Computed values

Within DFT-HSE06, a (110)-oriented Co3CuAl4 surface in P2/m, monoclinic (6.9 Å thick film) (remark: doubtful: it includes the strain energy of another functional's geometry) is found to have a surface energy γ of 2.00 J/m².

a (001)-oriented Mn6Co5Pt surface in Immm, orthorhombic (6.1 Å thick film) was studied in DFT-HSE06 (remark: doubtful: it includes the strain energy of another functional's geometry), where its surface energy γ equals 1.33 J/m².

a (11-20)-oriented HfPo surface in P63/mmc, hexagonal (9.3 Å thick film) was studied in OFR2 (remark: doubtful: it includes the strain energy of another functional's geometry), where its surface energy γ equals 0.73 J/m².

a (010)-oriented TaPd2 surface in Immm, orthorhombic (7.7 Å thick film) was studied in DFT-PBEsol, where its surface energy γ equals 2.76 J/m².

a (100)-oriented U2Ni2In surface in P4/mbm, tetragonal (11.2 Å thick film) was studied in DFT (LDA) (remark: doubtful), where its surface energy γ equals 1.86 J/m².

The (100) surface of Sr3Au2In7 in C2/m (10.0 Å film) was studied in PET-MAD-S 1.6 (machine-learned potential), where its surface energy γ equals 0.63 J/m².

Within DFT-PBEsol, a (001)-oriented NbGa surface in I41/amd, tetragonal (4.9 Å thick film) is found to have a surface energy γ of 1.83 J/m².

The (110) surface of MgCd2Te3 in Cmc21 (13.5 Å film) was studied in GAM (remark: doubtful: it includes the strain energy of another functional's geometry), where its surface energy γ equals 0.21 J/m².

a (001)-oriented MnPt3Cu surface in Cmcm, orthorhombic (5.8 Å thick film) was studied in SevenNet-l3i5 (machine-learned potential) (remark: not the ground state), where its surface energy γ equals 1.85 J/m².

a (001)-oriented Ba5Bi2O2 surface in C2/m, monoclinic (15.5 Å thick film) was studied in DFT (LDA), where its surface energy γ equals 0.64 J/m².

Within r²SCAN+SOC, a (10-11)-oriented La2Y3 surface in R-3m, rhombohedral (9.3 Å thick film) is found to have a surface energy γ of 1.03 J/m².

a (010)-oriented CrPt5 surface in Cmmm, orthorhombic (17.5 Å thick film) was studied in HISS (remark: doubtful: it includes the strain energy of another functional's geometry), where its surface energy γ equals 1.92 J/m².

Within PET-OMat-S (machine-learned potential), a (110)-oriented Y4RuNi3 surface in P4/mmm, tetragonal (7.1 Å thick film) is found to have a surface energy γ of 1.18 J/m².

a (11-20)-oriented NiGeO3 surface in R-3, rhombohedral (9.9 Å thick film) was studied in rigid-ion Morse (force field), where its surface energy γ equals 1.95 J/m².

Within DFT-HSE06, a (001)-oriented YWN3 surface in Cmcm, orthorhombic (6.0 Å thick film) is found to have a surface energy γ of 1.03 J/m².

The (010) surface of InAuAs2 in C2/m (3.7 Å film) was studied in DFT-r2SCAN, where its surface energy γ equals 0.50 J/m².